{"formula": "trigonal PdF₃", "sg": "P321", "case": "(101̄0) facet, slab thickness = 6.3 Å", "xc": "DFT-PBEsol", "surface energy [J/m2]": 0.3}
{"formula": "tetragonal Ta₈Au", "sg": "I4/mmm", "case": "(110) facet, slab thickness = 6.8 Å", "xc": "hybrid DFT (HSE06)", "remark": "doubtful: it includes the strain energy of another functional's geometry", "surface energy [J/m2]": 3.1}
{"formula": "tetragonal PtPd₄Cu₄", "sg": "I4/mmm", "case": "(100) facet, slab thickness = 8.0 Å", "xc": "PET-OMat-S (machine-learned potential)", "surface energy [J/m2]": 1.5}
{"formula": "SrVCoP2", "sg": "I-4m2", "case": "(100) surface, 3.8 Å film", "xc": "MACE-MPA-0 (machine-learned potential)", "surface energy [J/m2]": 1.2}
{"formula": "orthorhombic PdSnS", "sg": "Pca2₁", "case": "(010) facet, slab thickness = 18.3 Å", "xc": "PET-MAD-S 1.6 (machine-learned potential)", "surface energy [J/m2]": 0.9}
{"formula": "tetragonal Sc₂NbZn", "sg": "P4/mmm", "case": "(110) facet, slab thickness = 8.7 Å", "xc": "rVV10", "remark": "doubtful: it includes the strain energy of another functional's geometry", "surface energy [J/m2]": 1.4}
{"formula": "orthorhombic HgZn₄S₃Se₂", "sg": "Imm2", "case": "(100) facet, slab thickness = 7.9 Å", "xc": "HISS+SOC", "remark": "doubtful: it includes the strain energy of another functional's geometry", "surface energy [J/m2]": 0.4}
{"formula": "orthorhombic Rb₂AgNbSe₄", "sg": "Fddd", "case": "(100) facet, slab thickness = 6.0 Å", "xc": "DFT (r2SCAN)", "remark": "doubtful: it includes the strain energy of another functional's geometry", "surface energy [J/m2]": 0.9}
{"formula": "orthorhombic CaIrIn₂", "sg": "Cmcm", "case": "(001) facet, slab thickness = 8.0 Å", "xc": "DFT-PBEsol", "surface energy [J/m2]": 1.1}
{"formula": "tetragonal RhPt₃", "sg": "I4/mmm", "case": "(100) facet, slab thickness = 3.9 Å", "xc": "DFT (r2SCAN)", "surface energy [J/m2]": 2.2}
{"formula": "Y2CoAl", "sg": "P4/mmm", "case": "(110) surface, 7.2 Å film", "xc": "WC", "remark": "doubtful: it includes the strain energy of another functional's geometry", "surface energy [J/m2]": 1.5}
{"formula": "rhombohedral IrCo₃Ni", "sg": "R3m", "case": "(112̄0) facet, slab thickness = 5.1 Å", "xc": "DFT (r2SCAN)", "surface energy [J/m2]": 2.5}
{"formula": "CdHg3ZnTe5", "sg": "R3m", "case": "(11-20) surface, 6.8 Å film", "xc": "r²SCAN+D3(BJ)", "remark": "doubtful: it includes the strain energy of another functional's geometry", "surface energy [J/m2]": 0.3}
{"formula": "tetragonal TaAsO₅", "sg": "P4/n", "case": "(100) facet, slab thickness = 16.6 Å", "xc": "SevenNet-l3i5+D3(BJ) (machine-learned potential)", "surface energy [J/m2]": 1.3}
{"formula": "rock-salt InSe", "sg": "Fm-3m", "case": "(001) surface, 11.6 Å film", "xc": "PET-OMat-S (machine-learned potential)", "surface energy [J/m2]": 0.2}
{"formula": "cubic WPt₁₂", "sg": "Im3̄", "case": "(001) facet, slab thickness = 11.1 Å", "xc": "r²SCAN+D3(BJ)", "remark": "doubtful: it includes the strain energy of another functional's geometry", "surface energy [J/m2]": 2.4}
{"formula": "tetragonal TiRhCu", "sg": "I4mm", "case": "(110) facet, slab thickness = 4.4 Å", "xc": "r²SCAN+SOC", "remark": "doubtful: it includes the strain energy of another functional's geometry", "surface energy [J/m2]": 1.9}
{"formula": "CsMo3S3", "sg": "P63/m", "case": "(10-10) surface, 8.0 Å film", "xc": "SCAN+rVV10", "remark": "doubtful: it includes the strain energy of another functional's geometry", "surface energy [J/m2]": 0.3}
{"formula": "tetragonal CuInSn₂", "sg": "P4/mmm", "case": "(110) facet, slab thickness = 4.5 Å", "xc": "AM05", "surface energy [J/m2]": 0.6}
{"formula": "monoclinic Ga₂AlP₂Sb", "sg": "Cm", "case": "(010) facet, slab thickness = 6.0 Å", "xc": "DFT-PBEsol", "surface energy [J/m2]": 0.8}
{"formula": "tetragonal TiGeO₄", "sg": "I4̄m2", "case": "(100) facet, slab thickness = 9.3 Å", "xc": "hybrid DFT (HSE06)", "surface energy [J/m2]": 1.0}
{"formula": "monoclinic MnFe₃Ni₂", "sg": "C2/m", "case": "(001) facet, slab thickness = 15.6 Å", "xc": "DFT (r2SCAN)", "remark": "doubtful: it includes the strain energy of another functional's geometry", "surface energy [J/m2]": 1.9}
{"formula": "tetragonal Pb₃SnSe₄", "sg": "I4/mmm", "case": "(100) facet, slab thickness = 9.1 Å", "xc": "DFT (r2SCAN)", "surface energy [J/m2]": 0.2}
{"formula": "orthorhombic CrB₄", "sg": "Pnnm", "case": "(001) facet, slab thickness = 4.2 Å", "xc": "DFT-PBEsol", "surface energy [J/m2]": 3.6}
{"formula": "tetragonal Au₃SnSb₂", "sg": "I4/mmm", "case": "(100) facet, slab thickness = 4.0 Å", "xc": "DFT (r2SCAN)", "surface energy [J/m2]": 0.5}
{"formula": "tetragonal Ta₄Ru₅Zn", "sg": "P4/mmm", "case": "(110) facet, slab thickness = 8.9 Å", "xc": "DFT (r2SCAN)", "surface energy [J/m2]": 2.2}
{"formula": "CoNi2B", "sg": "Cmcm", "case": "(110) surface, 12.9 Å film", "xc": "DFT-PBEsol", "surface energy [J/m2]": 2.8}
{"formula": "monoclinic fergusonite LuNbO₄", "case": "(110) facet, slab thickness = 14.0 Å", "xc": "DFT-PBEsol", "surface energy [J/m2]": 1.1}
{"formula": "rhombohedral Ba₂AuP", "sg": "R3̄m", "case": "(112̄0) facet, slab thickness = 4.6 Å", "xc": "hybrid DFT (HSE06)", "surface energy [J/m2]": 0.5}
{"formula": "cotunnite-type MnF2", "sg": "Pnma", "case": "(001) surface, 13.7 Å film", "xc": "DFT-PBEsol", "remark": "not the ground state; doubtful: the cells may differ in a second way, such as a distortion that only some of them made, so their differences needn't come from the stated change", "surface energy [J/m2]": 0.3}
{"formula": "orthorhombic Sc₆MnGa₅", "sg": "Immm", "case": "(001) facet, slab thickness = 20.8 Å", "xc": "DFT-PBEsol", "surface energy [J/m2]": 1.4}
{"formula": "Y2RhSn", "sg": "P21/m", "case": "(100) surface, 17.4 Å film", "xc": "r²SCAN+D3(BJ)", "surface energy [J/m2]": 1.3}